Calculated properties

hybrid DFT (HSE06) gives C11H12O4 (No. 9) a calculated band gap of 4.60 eV.
DFT (r2SCAN) predicts that Sr2Ir3InGa4 (P-4m2) has a CIE 1976 lightness of 80, a CIE a* of 2, a b* of 0.00 and a C* value in CIELAB color space of 2.
DFT (r2SCAN) predicts that Zr4FePt (No. 124) has an avg. Bader charge (Zr) of 0.90 e, an avg. Bader charge (Fe) of -1.69 e and an avg. Bader charge (Pt) of -1.90 e.
DFT (r2SCAN) gives BaMgAu2 (No. 166) an absorption cross section per unit volume of a small sphere in water from 400 to 700 nm of 32 μm²/μm³ and an absorption cross section per unit volume of a small sphere in water from 700 to 1350 nm of 7.1 μm²/μm³.
DFT (r2SCAN) gives TaMo (Cmmm) a DOS(E_F) of 0.70 per eV per atom.
DFT (r2SCAN) gives K3YIn2O6 (No. 12) an energy separation between the two highest valence bands of 0.01 eV.
DFT (r2SCAN) gives Ti8WSb2 (No. 71) a distance between the nearest titanium and tungsten atoms of 2.51 angstrom, a nearest-neighbour spacing d(Ti–Ti) of 2.77 angstrom and a distance between the nearest titanium and antimony atoms of 2.83 angstrom.
DFT (r2SCAN) predicts that BaGaO(BO3) (No. 56) has an average volume of barium atoms by Bader partitioning of 24.7 Å³, an average volume of gallium atoms by Bader partitioning of 9.0 Å³, an average volume of boron atoms by Bader partitioning of 1.8 Å³ and an average volume of oxygen atoms by Bader partitioning of 17.6 Å³.